Compound; Case; Method; Remark; Result
Bi_2 on Ru(0001) with every fcc hollow filled by H; best structure from the search, no reaction with the substrate; DFT (PBEsol); "the same calculation in r2SCAN+rVV10 missed its lab check; includes the adatoms' reaction with the surface's H"; "binding energy per atom against isolated adatoms (positive if bound) -0.04 eV; energy to detach one atom as an isolated adatom -0.07 eV"
a 6-atom Ir cluster on bare monoclinic WO3(001); lowest form found, unreacted with the surface; DFT (PBEsol); "the same calculation in r2SCAN+rVV10 missed its lab check; an atom lies within the surface"; "binding energy per atom against isolated adatoms (positive if bound) 1.30 eV; energy to detach one atom as an isolated adatom 1.51 eV"
supported Al_4 on the bare CoSi2(111) surface terminated by the Si-Co-Si trilayer; best structure from the search, no reaction with the substrate; RPBE; "the same calculation in r2SCAN+rVV10 missed its lab check; the flat form isn't level"; "binding energy per atom against isolated adatoms (positive if bound) -0.29 eV; energy to detach one atom as an isolated adatom 0.09 eV; energy per atom relative to the bulk metal -0.36 eV; binding energy per atom against free atoms (positive if bound) 3.52 eV; energy to split into adsorbed clusters of 2 and 2 atoms 1.15 eV"
5-atom magnesium nucleus on the surface of monolayer MoTe2; best structure from the search, no reaction with the substrate; r²SCAN+rVV10; this method missed its lab check; "binding energy per atom against isolated adatoms (positive if bound) 0.47 eV; energy to detach one atom as an isolated adatom 0.75 eV; energy per atom relative to the bulk metal 1.00 eV; binding energy per atom against free atoms (positive if bound) 0.82 eV; energy to split into adsorbed clusters of 3 and 2 atoms 0.85 eV"
a 4-atom Nb cluster on α-cristobalite SiO2(101) with 4.9 F per nm²; lowest form found, unreacted with the surface; r²SCAN+rVV10; "this method missed its lab check; rests on an intact structure that is metastable against reacting with the surface"; "binding energy per atom against isolated adatoms (positive if bound) 3.07 eV; energy to detach one atom as an isolated adatom 4.16 eV; energy per atom relative to the bulk metal 3.24 eV; binding energy per atom against free atoms (positive if bound) 3.52 eV; energy to split into adsorbed clusters of 2 and 2 atoms 4.28 eV"
a 2-atom Co cluster on bare RuAl(110); lowest form found, unreacted with the surface; RPBE; the same calculation in r2SCAN+rVV10 missed its lab check; "binding energy per atom against isolated adatoms (positive if bound) 0.03 eV; energy to detach one atom as an isolated adatom 0.06 eV; energy per atom relative to the bulk metal 0.88 eV; binding energy per atom against free atoms (positive if bound) 3.47 eV"
a 3-atom Pd cluster on Rh(111); lowest form found, unreacted with the surface; r²SCAN+rVV10; "this method missed its lab check; the slab's magnetism may be an artefact"; "binding energy per atom against isolated adatoms (positive if bound) 0.27 eV; energy to detach one atom as an isolated adatom 0.51 eV; binding energy per atom against free atoms (positive if bound) 3.98 eV"
In_5 cluster on bare TiSi2(001) with the C54 (Strukturbericht) structure; best structure from the search, no reaction with the substrate; DFT (PBEsol); "the same calculation in r2SCAN+rVV10 missed its lab check; rests on an intact structure that is metastable against reacting with the surface; the thin slab distorts; the surface is metastable, as it has a lower form"; "binding energy per atom against isolated adatoms (positive if bound) 0.27 eV; energy to detach one atom as an isolated adatom 0.30 eV; energy to split into adsorbed clusters of 3 and 2 atoms 0.21 eV"
a 2-atom Mg cluster on bare WC(0001), ending in W; lowest form found, unreacted with the surface; RPBE; the same calculation in r2SCAN+rVV10 missed its lab check; "binding energy per atom against isolated adatoms (positive if bound) 0.15 eV; energy to detach one atom as an isolated adatom 0.30 eV; energy per atom relative to the bulk metal -0.10 eV; binding energy per atom against free atoms (positive if bound) 1.43 eV"
3-atom Ti cluster adsorbed on H-passivated Si(100)-2×1, one H bonded to every dimer atom; most stable isomer identified, with any surface reaction; rev-vdW-DF2; "the same calculation in r2SCAN+rVV10 missed its lab check; an atom lies within the surface; it reacts with the surface, and a lower structure may well be missing"; binding energy per atom against isolated adatoms (positive if bound) 1.05 eV
2-atom zinc nucleus on the surface of monolayer MoSe2; best structure from the search, no reaction with the substrate; DFT (PBEsol); the same calculation in r2SCAN+rVV10 missed its lab check; "binding energy per atom against isolated adatoms (positive if bound) 0.13 eV; energy to detach one atom as an isolated adatom 0.27 eV; energy per atom relative to the bulk metal 1.28 eV; binding energy per atom against free atoms (positive if bound) 0.31 eV"
2-atom Rh cluster adsorbed on H-passivated Ge(100)-2×1, one H bonded to every dimer atom; most stable isomer identified, with any surface reaction; r²SCAN+rVV10; "this method missed its lab check; an atom lies within the surface; the lowest form lies wholly beneath the top layer; it reacts with the surface, and a lower structure may well be missing"; "binding energy per atom against isolated adatoms (positive if bound) 0.96 eV; energy per atom relative to the bulk metal 0.84 eV"
Sb_4 on TiN(111):NH, with NH in all sites of the next N layer; best structure from the search, no reaction with the substrate; DFT (PBEsol); "the same calculation in r2SCAN+rVV10 missed its lab check; the intact adatom is only metastable; an idealized termination"; "binding energy per atom against isolated adatoms (positive if bound) 1.53 eV; energy to detach one atom as an isolated adatom 2.64 eV"
cluster of 2 Ti atoms on the bare monoclinic HfO2(-111) surface; best structure from the search, no reaction with the substrate; DFT (PBEsol); "the same calculation in r2SCAN+rVV10 missed its lab check; rests on an intact structure that is metastable against reacting with the surface"; "binding energy per atom against isolated adatoms (positive if bound) 0.62 eV; energy to detach one atom as an isolated adatom 1.24 eV; energy per atom relative to the bulk metal 2.03 eV; binding energy per atom against free atoms (positive if bound) 3.80 eV"
Mo_2 on clean InP(110); most stable isomer identified, with any surface reaction; r²SCAN+rVV10; "this method missed its lab check; an atom lies within the surface; the lowest form lies wholly beneath the top layer; it reacts with the surface, and a lower structure may well be missing"; "binding energy per atom against isolated adatoms (positive if bound) 0.65 eV; energy per atom relative to the bulk metal 1.64 eV; binding energy per atom against free atoms (positive if bound) 4.35 eV"
a 4-atom Rh cluster on bare hexagonal La2O3(0001); lowest form found, unreacted with the surface; rev-vdW-DF2; the same calculation in r2SCAN+rVV10 missed its lab check; "binding energy per atom against isolated adatoms (positive if bound) 1.22 eV; energy to detach one atom as an isolated adatom 2.34 eV; energy per atom relative to the bulk metal 2.21 eV; binding energy per atom against free atoms (positive if bound) 3.90 eV; energy to split into adsorbed clusters of 2 and 2 atoms 2.80 eV"